Computed values

| crystal | space group | system | theory | ΔE_ads of CO at the RPA level [eV] |
|---|---|---|---|---|
| chalcopyrite copper aluminium ditelluride | - | (110) slab, sites: 1 | the study of adsorption in the RPA (on RPBE's orbitals and r2SCAN+rVV10's structures) | -0.47 |
| HoNi₄Zn₈ | I4/mmm | (110) slab | RPA, on RPBE's structures | -1.08 |